## InSn2 [Pnnm, No. 58]
DFT (PBEsol) results
density of states within about 0.2 eV of the Fermi level: 0.593 states/eV per atom
Drude plasma energy (mean over directions): 5.339 eV
resistivity times mean free path, ρλ (mean over directions): 13.52 10⁻¹⁶ Ω m²

## NiCu4 [I4/m, No. 87], +2.4% biaxial strain in the (001) plane, other dimensions held
DFT (PBEsol) results
density of states within about 0.2 eV of the Fermi level: 0.449 states/eV per atom
energy relative to the unstrained cell: 14.29 meV/atom
mean in-plane stress, positive in tension: 8.046 GPa

## MoPAs [Cmc2_1, No. 36], -2.25% biaxial strain in the (001) plane
DFT (PBEsol) results
density of states within about 0.2 eV of the Fermi level: 0.159 states/eV per atom
energy relative to the unstrained cell: 17.33 meV/atom
mean in-plane stress, positive in tension: -8.207 GPa

## half-Heusler CdCuSb
LDA (VWN) results
density of states within about 0.2 eV of the Fermi level: 0.324 states/eV per atom
mean Fermi velocity: 8.726 10⁵ m/s